monoclinic Bi<sub>2</sub>La<sub>4</sub>PN<sub>2</sub> (C2/m) | r²SCAN+rVV10 | unscreened free-carrier plasma energy ħω_p 2.19 eV | lowest unscreened intraband plasma energy over electric-field directions 0.65 eV | energy of the lowest-lying plasmon 12.41 eV | opaque-surface solar absorptance α<sub>sol</sub> 67 % | visible light transmittance of a 10 nm film 53 % | hyperbolic bandwidth 0.64 eV
orthorhombic Rh<sub>2</sub>Ni<sub>2</sub>La<sub>3</sub>Si<sub>4</sub> (Immm) | DFT-r2SCAN | unscreened free-carrier plasma energy ħω_p 3.57 eV | lowest unscreened intraband plasma energy over electric-field directions 2.39 eV | energy of the lowest-lying plasmon 14.66 eV | Q<sub>LSP</sub> (−ε′/ε″) at 633 nm 0.03 | opaque-surface solar absorptance α<sub>sol</sub> 43 % | visible light transmittance of a 10 nm film 34 %
Ca6Au5P (Immm) | DFT-r2SCAN | unscreened free-carrier plasma energy ħω_p 3.77 eV | lowest unscreened intraband plasma energy over electric-field directions 2.87 eV | energy of the lowest-lying plasmon 10.82 eV | Q<sub>LSP</sub> (−ε′/ε″) at 633 nm 0.42 | opaque-surface solar absorptance α<sub>sol</sub> 41 % | visible light transmittance of a 10 nm film 39 %
monoclinic Au<sub>2</sub>Pd<sub>2</sub>Mg<sub>3</sub> (C2/m) | DFT-r2SCAN | unscreened free-carrier plasma energy ħω_p 6.68 eV | lowest unscreened intraband plasma energy over electric-field directions 6.59 eV | Q<sub>LSP</sub> (−ε′/ε″) at 633 nm 1.1 | opaque-surface solar absorptance α<sub>sol</sub> 27 % | visible light transmittance of a 10 nm film 38 % | hyperbolic bandwidth 0.00 eV
orthorhombic ZnMgCa (Pnma) | DFT-r2SCAN | unscreened free-carrier plasma energy ħω_p 4.52 eV | lowest unscreened intraband plasma energy over electric-field directions 3.85 eV | energy of the lowest-lying plasmon 10.80 eV | Q<sub>LSP</sub> (−ε′/ε″) at 633 nm 1.8 | opaque-surface solar absorptance α<sub>sol</sub> 22 % | visible light transmittance of a 10 nm film 39 %
orthorhombic SnZn<sub>2</sub>Mg<sub>6</sub> (Immm) | DFT-r2SCAN | unscreened free-carrier plasma energy ħω_p 5.34 eV | lowest unscreened intraband plasma energy over electric-field directions 4.65 eV | energy of the lowest-lying plasmon 11.82 eV | Q<sub>LSP</sub> (−ε′/ε″) at 633 nm 1.1 | opaque-surface solar absorptance α<sub>sol</sub> 20 % | visible light transmittance of a 10 nm film 16 %
monoclinic WTi<sub>3</sub>B<sub>4</sub> (Pm) | DFT-r2SCAN | unscreened free-carrier plasma energy ħω_p 3.77 eV | lowest unscreened intraband plasma energy over electric-field directions 2.80 eV | energy of the lowest-lying plasmon 8.65 eV | opaque-surface solar absorptance α<sub>sol</sub> 47 % | visible light transmittance of a 10 nm film 22 % | hyperbolic bandwidth 0.00 eV
hexagonal MgSc<sub>2</sub>C (P6<sub>3</sub>/mmc) | DFT-r2SCAN | unscreened free-carrier plasma energy ħω_p 1.91 eV | lowest unscreened intraband plasma energy over electric-field directions 1.23 eV | energy of the lowest-lying plasmon 7.24 eV | Q<sub>LSP</sub> (−ε′/ε″) at 633 nm 0.00 | opaque-surface solar absorptance α<sub>sol</sub> 46 % | visible light transmittance of a 10 nm film 39 %
rhombohedral YbCaPBr (R3m) | r²SCAN+rVV10 | unscreened free-carrier plasma energy ħω_p 0.71 eV | lowest unscreened intraband plasma energy over electric-field directions 0.62 eV | energy of the lowest-lying plasmon 8.60 eV | opaque-surface solar absorptance α<sub>sol</sub> 79 % | visible light transmittance of a 10 nm film 75 % | hyperbolic bandwidth 0.00 eV
hexagonal CuZr<sub>3</sub>Sc<sub>3</sub>Te<sub>2</sub> (P-62m) | DFT-r2SCAN | unscreened free-carrier plasma energy ħω_p 2.53 eV | lowest unscreened intraband plasma energy over electric-field directions 1.92 eV | energy of the lowest-lying plasmon 16.43 eV | opaque-surface solar absorptance α<sub>sol</sub> 49 % | visible light transmittance of a 10 nm film 31 % | hyperbolic bandwidth 0.00 eV
tetragonal CuPdEuP<sub>2</sub> (I-4m2) | DFT-r2SCAN | unscreened free-carrier plasma energy ħω_p 3.80 eV | lowest unscreened intraband plasma energy over electric-field directions 3.73 eV | energy of the lowest-lying plasmon 16.10 eV | opaque-surface solar absorptance α<sub>sol</sub> 52 % | visible light transmittance of a 10 nm film 38 % | hyperbolic bandwidth 0.00 eV
orthorhombic WTa<sub>5</sub> (Cmmm) | DFT-r2SCAN | unscreened free-carrier plasma energy ħω_p 7.11 eV | lowest unscreened intraband plasma energy over electric-field directions 6.45 eV | energy of the lowest-lying plasmon 22.74 eV | Q<sub>LSP</sub> (−ε′/ε″) at 633 nm 0.11 | opaque-surface solar absorptance α<sub>sol</sub> 34 % | visible light transmittance of a 10 nm film 33 %
tetragonal Au<sub>4</sub>Cu<sub>4</sub>Pd<sub>5</sub> (I4/m) | DFT-r2SCAN | unscreened free-carrier plasma energy ħω_p 5.14 eV | lowest unscreened intraband plasma energy over electric-field directions 4.85 eV | Q<sub>LSP</sub> (−ε′/ε″) at 633 nm 0.53 | opaque-surface solar absorptance α<sub>sol</sub> 33 % | visible light transmittance of a 10 nm film 27 % | hyperbolic bandwidth 0.00 eV
tetragonal Y<sub>5</sub>PS<sub>4</sub> (I4/m) | DFT-r2SCAN | unscreened free-carrier plasma energy ħω_p 5.94 eV | lowest unscreened intraband plasma energy over electric-field directions 5.82 eV | energy of the lowest-lying plasmon 2.50 eV | width of the transparent region above the plasmon frequency 0.29 eV | Q<sub>LSP</sub> (−ε′/ε″) at 633 nm 3.1 | opaque-surface solar absorptance α<sub>sol</sub> 31 %
rhombohedral CaInB<sub>2</sub>O<sub>6</sub> (R-3) | DFT-r2SCAN | unscreened free-carrier plasma energy ħω_p 1.52 eV | lowest unscreened intraband plasma energy over electric-field directions 0.36 eV | opaque-surface solar absorptance α<sub>sol</sub> 89 % | visible light transmittance of a 10 nm film 90 % | hyperbolic bandwidth 0.11 eV | average interband dielectric loss factor ε″ over the 800–2500 nm band 1.5
tetragonal Pd<sub>3</sub>IrY<sub>4</sub> (P4/mmm) | DFT-r2SCAN | unscreened free-carrier plasma energy ħω_p 5.70 eV | lowest unscreened intraband plasma energy over electric-field directions 5.26 eV | energy of the lowest-lying plasmon 11.20 eV | Q<sub>LSP</sub> (−ε′/ε″) at 633 nm 0.62 | opaque-surface solar absorptance α<sub>sol</sub> 39 % | visible light transmittance of a 10 nm film 46 %